## Al2IrCoBe8 (#115), +1% [100] uniaxial strain, lateral dimensions fixed
r2SCAN results
⟨d_NN⟩: 2.237 angstrom
shortest bond length from Al to its first coordination sphere: 2.461 angstrom
distance from Al to its farthest first-shell neighbor: 2.654 angstrom

## bismuth oxyselenide (Bi2O2Se) (#139), sheared by +0.75% between the [001] and [100] axes
HSE06 results
⟨d_NN⟩: 2.493 angstrom
shortest bond length from Se to its first coordination sphere: 3.265 angstrom
distance from Se to its farthest first-shell neighbor: 3.876 angstrom

## cesium iodate (CsIO3) (#160), -0.8% isotropic strain within the (0001) plane
r2SCAN results
remark: doubtful: two programs disagree under PBEsol
⟨d_NN⟩: 2.093 angstrom
shortest bond length from O to its first coordination sphere: 1.813 angstrom
distance from O to its farthest first-shell neighbor: 1.813 angstrom

## Na2ZnSiSe4 (I-42m), on the lattice of Na2CdSiSe4
HSE06 results
⟨d_NN⟩: 2.483 angstrom
mean distance between the zinc site and the 4 closest atoms: 2.589 angstrom

## T′-lanthanum cuprate (#139), sheared by +5.4% between the [001] and [110] axes
r2SCAN results
⟨d_NN⟩: 2.203 angstrom
shortest bond length from O to its first coordination sphere: 1.997 angstrom
distance from O to its farthest first-shell neighbor: 2.382 angstrom

## MnFe6Co (P4/mmm), +1.5% uniaxial strain along [001], other dimensions held
PBEsol results
⟨d_NN⟩: 2.424 angstrom
shortest bond length from Co to its first coordination sphere: 2.431 angstrom
distance from Co to its farthest first-shell neighbor: 2.431 angstrom

## Mn3NbTi2 (#123), -2.25% [001] uniaxial strain, lateral dimensions fixed
r2SCAN results
⟨d_NN⟩: 2.570 angstrom
shortest bond length from Nb to its first coordination sphere: 2.584 angstrom
distance from Nb to its farthest first-shell neighbor: 2.584 angstrom

## ordered Ta0.5Nb0.5Au4Ag (#123), +1.5% [001] uniaxial strain, lateral dimensions fixed
r2SCAN results
⟨d_NN⟩: 2.898 angstrom
shortest bond length from Ta to its first coordination sphere: 2.874 angstrom
distance from Ta to its farthest first-shell neighbor: 2.916 angstrom

## Sn4NbS8Se2 (#156), sheared by +3% between the [11-20] and [0001] axes
r²SCAN+rVV10 results
⟨d_NN⟩: 2.566 angstrom
shortest bond length from Se to its first coordination sphere: 2.640 angstrom
distance from Se to its farthest first-shell neighbor: 2.665 angstrom

## GaCr4 (#87)
PBEsol results
⟨d_NN⟩: 2.373 angstrom
unit-cell edge length a: 5.420 angstrom
length of lattice vector c: 4.038 angstrom
mean distance between the chromium site and the 12 closest atoms: 2.576 angstrom

## Ba2Y2Sn2O (I4/mmm), on the lattice of Ba2Y2Ge2O
r2SCAN results
⟨d_NN⟩: 2.792 angstrom
mean distance between the tin site and the 4 closest atoms: 3.173 angstrom

## tantalum arsenide (TaAs) (#109), sheared by +5.4% between the [110] and [001] axes
r2SCAN results
⟨d_NN⟩: 2.586 angstrom
shortest bond length from Ta to its first coordination sphere: 2.586 angstrom
distance from Ta to its farthest first-shell neighbor: 2.640 angstrom

## ordered GeZnSe0.5Te1.5 (#156), lattice parameters set to Sn2Zn2SeTe3 values
r²SCAN+rVV10 results
⟨d_NN⟩: 2.637 angstrom
mean distance between the germanium site and the 3 closest atoms: 2.810 angstrom

## Sr2SH2 (#164), sheared by +2.25% between the [1-100] and [0001] axes
HSE06 results
⟨d_NN⟩: 2.605 angstrom
shortest bond length from S to its first coordination sphere: 2.970 angstrom
distance from S to its farthest first-shell neighbor: 3.004 angstrom

## Ag3Pt4W (#139), lattice parameters set to WPt4Cu3 values
r2SCAN results
⟨d_NN⟩: 2.652 angstrom
mean distance between the silver site and the 12 closest atoms: 2.720 angstrom

## In4Al3NAs6 (R3m), on the lattice of Ga4Al3NAs6
r2SCAN results
⟨d_NN⟩: 2.342 angstrom
avg. 1NN shell distance (In site): 2.419 angstrom